{"compound": "Al2Ga2AsSb3 on Ga3InAs4 at +1% strain, cation first", "method": "GGA-PBEsol", "absolute barrier strain [%]": 3.22}
{"compound": "cation-first Ga₃InAs₂Sb₂/InAs interface with InAs under −1.2% strain", "method": "GGA-PBEsol", "absolute barrier strain [%]": 0.396}
{"compound": "cation-first Ga₃InP₄/GaAs interface with GaAs under −0.25% strain", "method": "GGA-PBEsol", "absolute barrier strain [%]": 1.76}
{"compound": "anion-first AlGaP₂ on +1.4% strained Si", "method": "GGA-PBEsol", "absolute barrier strain [%]": 1.03}
{"compound": "Si₅Ge₃-on-Ge heterostructure at a strain of −1.2%", "method": "GGA-PBEsol", "absolute barrier strain [%]": 1.49}
{"compound": "AlIn3P4 on AlGa3As2Sb2 at −0.5% strain, anion first, with Zn–Se pairs", "method": "GGA-PBEsol", "absolute barrier strain [%]": 1.53}
{"compound": "cation-first Al₄AsSb₃/GaSb interface with GaSb under +0% strain", "method": "GGA-PBEsol", "absolute barrier strain [%]": 1.24}
{"compound": "cation-first InAs/GaInPAs interface with GaInPAs under +1.5% strain", "method": "GGA-PBEsol", "absolute barrier strain [%]": 3.86}
{"compound": "cation-first ZnCdSe₂/GaInAs₂ interface with GaInAs₂ under +0% strain", "method": "GGA-PBEsol", "absolute barrier strain [%]": 0.273}
{"compound": "cation-first AlGaP₂/SiGe interface with SiGe under −2% strain", "method": "GGA-PBEsol", "absolute barrier strain [%]": 0.194}
{"compound": "AlSb on Ga3InSb4 at +0% strain, cation first", "method": "GGA-PBEsol", "absolute barrier strain [%]": 0.905}
{"compound": "cation-first AlGaAs₂/Ga₃InAs₄ heterojunction with Te–Zn pairs at +1% substrate strain", "method": "GGA-PBEsol", "absolute barrier strain [%]": 2.77}
{"compound": "cation-first GaInAsSb/In₄As₃Sb interface with In₄As₃Sb under −1% strain", "method": "GGA-PBEsol", "absolute barrier strain [%]": 0.633}
{"compound": "cation-first In₂PAs/Ga₂In₂AsSb₃ interface with Ga₂In₂AsSb₃ under +0% strain", "method": "GGA-PBEsol", "absolute barrier strain [%]": 3.72}
{"compound": "cation-first AlInP₂/GaInAs₂ interface with GaInAs₂ under +0.25% strain", "method": "GGA-PBEsol", "absolute barrier strain [%]": 3.77}
{"compound": "cation-first In₄P₃As/Ga₃InAs₃Sb interface with Ga₃InAs₃Sb under +0.5% strain", "method": "GGA-PBEsol", "absolute barrier strain [%]": 0.377}
{"compound": "SiGe-on-Ge heterostructure at a strain of −0.6%", "method": "GGA-PBEsol", "absolute barrier strain [%]": 1.56}
{"compound": "AlGaPAs on Ga2PAs at +0% strain, cation first", "method": "GGA-PBEsol", "absolute barrier strain [%]": 0.211}
{"compound": "cation-first AlGaAsSb/Ga₃InAs₄ interface with Ga₃InAs₄ under +1% strain", "method": "GGA-PBEsol", "absolute barrier strain [%]": 1.30}
{"compound": "cation-first AlIn₃As₃Sb/AlGa₃Sb₄ interface with AlGa₃Sb₄ under +0% strain", "method": "GGA-PBEsol", "absolute barrier strain [%]": 0.465}
{"compound": "cation-first InP/Ga₃InAs₄ heterojunction with Se–Zn pairs at +0.5% substrate strain", "method": "GGA-PBEsol", "absolute barrier strain [%]": 1.40}
{"compound": "anion-first MgZnSe₂/GaAs interface with GaAs under +0% strain", "method": "GGA-PBEsol", "absolute barrier strain [%]": 2.16}
{"compound": "AlSb on In2PAs at +0.9% strain, cation first", "method": "GGA-PBEsol", "absolute barrier strain [%]": 1.98}
{"compound": "Al4AsSb3 on GaIn3As4 at +0.8% strain, cation first", "method": "GGA-PBEsol", "absolute barrier strain [%]": 0.152}